Computed values

Crystal & System & Theory & Remark & Result \\
\hline
tetragonal (P42/nmc) HfO$_{2}$:Y with Y at a cation-site fraction of 6.25% and compensating V_O at an O-site fraction of 1.56% & epitaxial constraint: polar phase (001), biaxial strain 0%, orientation of lowest energy for this phase, 1 SQS, Hf$_{30}$Y$_{2}$O$_{63}$ & PBEsol & not checked against measurements; the tetragonal cell is distorted, and is tetragonal only on average & shortest lattice parameter of the pseudocubic cell 5.033 Å; intermediate pseudocubic lattice constant 5.087 Å; largest of the three pseudocubic cell lengths 5.241 Å \\
HfSiO$_{4}$ in the amorphous state & one triplet O2 molecule, deepest energy well in a single cell, centered 2.92 Å from the closest atom of the undisturbed matrix, with a closest O–O contact of 2.89 Å & PBE0-D3(BJ) on r²SCAN+rVV10 geometries & not checked against measurements; a learned potential made the glass; the search can miss sites where the gas takes an electron or reacts & solution energy (relative to the free gas, negative if bound) -0.22 eV \\
a-In–Ga–Zn–O with cation ratio In:Ga:Zn = 4:2:3 & Zn atom (neighbours O at 1.96, 2.01, 2.09, 2.12 and 2.16 Å; nearest metal Zn at 2.92 Å), sample 4, generated by quenching, no defect introduced & LAK ΔSCF on r²SCAN geometries & not checked against measurements; a learned potential made the glass & Zn 2p XPS binding energy shift vs. the mean over Zn atoms in the defect-free film -0.20 eV \\
amorphous In-Ga-Zn oxide (In:Ga:Zn = 5:1:6) & In atom (neighbours O at 2.11, 2.13, 2.15 and 2.25 Å; H at 1.85 Å; nearest metal Ga at 3.20 Å; 1.65 Å from the defect) at an O vacancy holding one H (charge -1; as H on metal; the missing O was bonded to 4 In; nearest metals In at 1.7 Å, In at 2.2 Å, In at 2.3 Å, In at 2.6 Å and In at 3.7 Å) & HSE06 ΔSCF on r²SCAN geometries & not checked against measurements; a learned potential made the glass; it may ionize in a larger cell; metals trap two of the electrons, and in HSE06 such forms are almost never as stable as charge +1; without the cell's charged background, about 0.2 eV higher per unit of positive charge & In 3d XPS binding energy shift vs. the mean over In atoms in the defect-free film 0.09 eV \\